DFT results

| compound | symmetry | case | functional | remark | result |
|---|---|---|---|---|---|
| bare Ru(0001) | - | 1-hexyne adsorbed, 1.01 nm² cell, gas at 10 Pa | transition-state theory on rev-vdW-DF2//r2SCAN+rVV10 | this method missed its lab check on desorption | log10(θ) at adsorption-desorption equilibrium for the intact molecule, 250 °C, reactions ignored 0.0 |
| inward migration of C at the Si-terminated t-WSi2(112) surface | - | 1.2 C atoms per nm², from the lowest-energy adsorption site to the lowest-energy subsurface site at depth ≤ 2.15 Å | rev-vdW-DF2 + harmonic transition-state theory | not checked against measurements; a lower route may have been missed | log₁₀ rate constant (s⁻¹) at 200 °C 1.4; log₁₀ rate constant (s⁻¹) at 300 °C 3.5; log₁₀ rate constant (s⁻¹) at 400 °C 4.9 |
| an isolated pair of neutral Au atoms | - | lowest electronic state found, classical scattering by the repulsive part of the potential, by centre-of-mass energy | scalar-relativistic PBE0 | not checked against measurements | diffusion cross section at 100 eV 5.95 Å²; diffusion cross section at 300 eV 3.97 Å²; diffusion cross section at 1000 eV 2.34 Å²; diffusion cross section at 3000 eV 1.36 Å² |
| amorphous InGaZnO4 (cooled at 270 K/ps) | - | In atom (bonded to 5 O; 3.62 Å from the defect) at an O vacancy (charge +2; the missing O was bonded to 1 In, 1 Ga and 1 Zn; nearest metals Ga at 1.7 Å, Zn at 2.4 Å, In at 2.9 Å, Zn at 3.1 Å and In at 3.6 Å) | HSE06 on r2SCAN geometries | such values missed their lab check, which had only other elements; a learned potential made the glass; the structure isn't a minimum in HSE06 | quadrupole coupling constant C_Q of ¹¹⁵In 361 MHz |
| Si dangling bond (backed by three Si) near the interface of SiO2 on Si(001) under 1.5% biaxial compression | - | d_int = 0.9 Å (in Si, from interface #2) | DFT-HSE06 | one site in one model; this method failed its lab check | optical (vertical) transition level ε_opt(0→-1) above the valence band edge of Si 1.04 eV; ionic relaxation energy in charge state -1 after a vertical transition from charge state 0 0.24 eV; optical (vertical) transition level ε_opt(-1→0) above the valence band edge of Si 0.46 eV; ionic relaxation energy in charge state 0 after a vertical transition from charge state -1 0.34 eV; total mass-weighted displacement, 0/-1 2.5 amu^½ Å |
| amorphous In-Ga-Zn oxide (In:Ga:Zn = 2:1:3) | - | O atom (bonded to 1 In and 3 Zn; 3.58 Å from the defect) at an O vacancy holding one H (charge +1; as H on metal; the missing O was bonded to 2 In, 1 Ga and 1 Zn; nearest metals In at 2.1 Å, In at 2.3 Å, Ga at 2.3 Å, Zn at 3.0 Å and Zn at 3.4 Å) | DFT-r2SCAN | such values missed their lab check; a learned potential made the glass | ¹⁷O C_Q -1.87 MHz; quadrupolar asymmetry 0.10 |
| a-SiO2 (4.1 OH/nm²) | - | reaction O-H* + HfCp(NMe2)3 → O-Hf(C5H5)(NMe2)2* + HNMe2 (HfCp(NMe2)3 = (cyclopentadienyl)tris(dimethylamido)hafnium), slab cell with a surface area of 1.45 nm² | HSE06-D3(BJ)//r2SCAN+rVV10 | r2SCAN+rVV10 missed its lab check on barriers; one patch of a glass that a learned potential made; the slab has a lower form | transition-state energy referenced to the reactants at infinite separation -1.66 eV; largest on-path barrier, referenced to a local minimum along the path 0.22 eV |
| SiI3OH_ads → SiI2OH_ads + I_ads on silicon-terminated tetragonal MoSi2(112) | - | - | rev-vdW-DF2 | this method missed its lab check | E_a from the adsorbed reactant 0.30 eV; transition-state energy referenced to the vapour-phase reactant -0.53 eV |
| CH2NCCH adsorbed on Ni/Si-terminated NiSi(111) | - | - | rev-vdW-DF2 | this method missed its lab check on binding energies | Gibbs free energy change on adsorption (harmonic) at 200 °C and 10 Pa -2.20 eV; Gibbs free energy change on adsorption (harmonic) at 300 °C and 10 Pa -1.88 eV; Gibbs free energy change on adsorption (harmonic) at 400 °C and 10 Pa -1.57 eV |
| zinc-blende AlAs | - | H_i–V_As, charge-state-specific ground-state geometry | DFT-HSE06 | it may have changed its form; not checked against measurements | ΔE_f at +2% biaxial strain in the (001) plane, lowest-energy defect orientation, q = -1, E_F = E_VBM -60 meV |
| elementary step Al(CH3)3* → Al(CH3)2* + CH3* over the Al termination of θ-CuAl2(001) in the presence of 6.8 preadsorbed CH3 species per nm² | - | lateral cell area: 1.46 nm² | rev-vdW-DF2 | this method missed its lab check on clean surfaces' barriers; the surface itself rearranges; the layer rearranges into a higher form than its reference, and a lower one may exist | E_a from the adsorbed reactant 1.05 eV; transition-state energy relative to the separately adsorbed products 0.48 eV; transition-state energy referenced to the vapour-phase reactant 0.54 eV |
| the gas-phase ion-pair formation e⁻ + TiCpMe3 → TiCpMe2⁺ + CH3⁻ + e⁻ | - | - | ωB97M-V//ωB97X-D3(BJ) | not checked against measurements | thermochemical threshold at 0 K 9.00 eV |
| product complex of the gas-phase reaction NH3 + Si(OH)3(Si(OH)3) → SiH(OH)3 + Si(OH)3(NH2) | - | singlet; second reactant: a molecular model of an oxygen vacancy, which is an Si-Si bond; surface modeled: silica | ωB97X-D3(BJ) | - | H–N distance (bond broken in the reaction) 4.60 Å; Mayer bond order of the reaction's scissile H–N bond 0.00; length of the Si-Si bond cleaved in the reaction 4.17 Å; Mayer bond order of the Si-Si bond cleaved in the reaction 0.00; H–Si separation for the bond created by the reaction 1.47 Å; H-Si Mayer bond order (bond formed by the reaction) 0.97 |
| gaseous Hf(NHMe)4 | - | name: tetrakis(methylamido)hafnium | ωB97M-V//ωB97X-D3(BJ) | not checked against measurements | ionisation energy (vertical) 8.10 eV; first adiabatic ionization energy 7.40 eV |
| Cu(111) (clean surface) | - | Si atom (bonded to 2 Cl, and to 3 Cu of the surface) of intact adsorbed SiCl2, areal coverage of 1.14 per square nanometer | RPBE ΔSCF on r2SCAN+rVV10 geometries | its lab check passed, but had no case like this; at best metastable, as a reacted form is lower | Si 2p3/2 BE (vs. E_F, one-point calibration to experiment) 100.40 eV |
| gas-phase dissociative ionization e⁻ + GaMe2(OAc) → GaMe2⁺ + OAc + 2 e⁻ | - | - | PBE0-D3(BJ)//ωB97X-D3(BJ) | not checked against measurements | thermochemical threshold at 0 K 10.70 eV |
| AlN(0001) with OH and H2O coadsorbed in a 3:1 ratio and occupying all top-layer Al sites | - | band of the O-H stretch of hydrogen-bonded OH2 bonded to Al (the 3rd highest in wavenumber of 6 such; one mode per cell), A_cell = 1.0 nm² | r2SCAN+rVV10 | the slab has an unscreened polarization field | average length of the bonds undergoing the stretching vibration 1.009 Å; HB length (H...O) 1.70 Å |
| the gas-phase ion-pair formation e⁻ + WOBr2 → WBr2⁺ + O⁻ + e⁻ | - | - | ωB97M-V//ωB97X-D3(BJ) | not checked against measurements; a ground state's spin is unsure | thermochemical threshold at 0 K 14.04 eV |
| TiI4 on an otherwise clean W(110) surface | - | 0.88 intact molecules per nm² | r2SCAN+rVV10 | partly dissociated, with a bond stretched by over 18%; at best metastable, as a reacted form is lower in r2SCAN+rVV10 | minimum Ti-W distance between adsorbate Ti and surface W 2.56 Å; minimum I-W distance between adsorbate I and surface W 2.83 Å; largest Δr(I–Ti) upon adsorption 0.484 Å |
| hydroxylated monoclinic HfO2(-111), with 2.3 terminal OH and 2.3 bridging OH per nm², then modified (OH replaced by Cl: 3.1 per nm²) | - | recoil ejection of Cl from the surface, chlorine at a depth of 0.28 Å from the slab's highest atom, attached through 2 Cl–Hf bonds, recoiling perpendicularly outward, 0 K, 1.31 nm² cell | DFT-r2SCAN | - | mean length of its Cl-Hf bonds to the surface (before the kick) 2.59 Å; atoms-in-molecules (AIM) charge on the kicked Cl before the impulse -0.68 e; mean Bader charge ⟨q_Hf⟩ of its bonding partners before the recoil 2.60 e |
| bare (110) face of GaAs | - | reacted InMe3 (split into C2H6In (on As) and CH3 (on Ga)), areal coverage of 0.74 per square nanometer | r2SCAN on r2SCAN+rVV10 geometries | other products may be lower | vacuum-level shift upon adsorption (vs. the adsorbate-free surface) -0.44 eV |
| HfZrO4 | P21, no. 4 | Si_i, atomically ordered alloy | DD-RSH-CAM | a lower state may be missing; a further charge may be stable; this method missed its lab check | most positive stable charge 4 e; q_min (lowest stable charge state) -4 e |
| amorphous oxide with a metal composition of In:Ga:Zn = 4:1:1 | - | In atom (neighbours O at 2.16, 2.18, 2.32, 2.33 and 2.38 Å; H at 1.75 Å; nearest metal In at 3.20 Å; 1.75 Å from the defect) at interstitial H (charge -1; as H on metal; nearest metals In at 1.7 Å, In at 2.1 Å, In at 3.1 Å, Ga at 3.2 Å and Ga at 3.4 Å) | DFT-r2SCAN | such values missed their lab check, which had only other elements; a learned potential made the glass; usually not the lowest form at this charge | quadrupole coupling constant C_Q of ¹¹⁵In -377 MHz; quadrupolar asymmetry 0.57 |
| nonpolar layered hexagonal AlN in which the layers are held flat and boron substitutes for 8.33% of the cations by filling neighboring basal layers in sequence | - | no applied stress or strain, modeled with an Al44B4N48 cell | DFT-PBEsol | not checked against measurements | energy relative to the wurtzite phase 255.3 meV per formula unit |
| Ti2SnC MAX phase | - | after r2SCAN structural relaxation | LAK + Boltzmann transport with a constant mean free path | the same calculation in r2SCAN missed its lab check; so anisotropic that a polycrystal's value can lie far from the mean | initial slope dρ_H/dB of the ordinary Hall resistivity for B ∥ a at 295 K (negative if electron-like) -1.50 ×10⁻¹⁰ m³/C; ordinary weak-field Hall coefficient at 295 K with the field along the c axis (negative for electron-like carriers) -1.07 ×10⁻¹⁰ m³/C; 295 K ordinary Hall coeff. (low field, avg. over directions, − for electrons, + for holes) -1.36 ×10⁻¹⁰ m³/C |
| amorphous gallium-zinc oxide (2:1 Ga:Zn) | - | O atom (bonded to 3 Ga at 1.86 to 1.92 Å) (the 2nd highest in coupling of 3 such), no defects, quench #1 | LAK on r2SCAN geometries | such values missed their lab check; a learned potential made the glass | ¹⁷O C_Q 5.66 MHz |
| elementary step SiCl2I* → SiClI* + Cl* at the Co/Si-terminated (100) surface of CoSi | - | - | rev-vdW-DF2 | this method missed its lab check | E_a from the adsorbed reactant 0.20 eV |
| cyclo[C(CHC)CHCHCHCH]* → CHCHCHCHCCHC* on Rh(111) | - | - | r2SCAN+rVV10//rev-vdW-DF2 | not checked against measurements; the slab's lower magnetic state isn't used | reaction energy at infinite separation of the adsorbed species 0.23 eV |
| rutile MgF2 | P42/mnm | O on F's site | DD-RSH-CAM | this method missed its lab check | q_min (lowest stable charge state) -1 e |
| formation of Mo(NH)(OH)Cl2* and O* from MoO(NH)(OH)Cl2* on the Mo/N-terminated β-Mo2N(001) slab | - | - | harmonic transition-state theory on optB88-vdW//rev-vdW-DF2 | the same calculation in rev-vdW-DF2 missed its lab check on barriers | log₁₀ of the forward rate constant k_f (s⁻¹) at 200 °C -0.9; log₁₀ of the forward rate constant k_f (s⁻¹) at 300 °C 1.5; log₁₀ of the forward rate constant k_f (s⁻¹) at 400 °C 3.3 |
| periodic (110) heterostructure of rutile-structured TiO2 and HfO2 | - | period of 1 + 1 cation planes, relaxed to zero stress, space group Pm, axes a ≤ b referred to the ideal rutile cell | PBEsol on r2SCAN+rVV10 geometries | not checked against measurements | mean Z*_aa(Ti) 5.12 e; mean titanium dynamical effective charge along the b axis 5.12 e; mean Ti Born charge Z* parallel to the c axis 6.80 e; mean Z*_aa(Hf) 5.78 e; mean hafnium dynamical effective charge along the b axis 5.78 e; mean Hf Born charge Z* parallel to the c axis 6.16 e |
| gaseous RhMeF2 | - | name: difluoro(methyl)rhodium | ωB97M-V without VV10//ωB97X-D3(BJ) | not checked against measurements | mean electronic polarisability at zero frequency 7.37 Å^3 |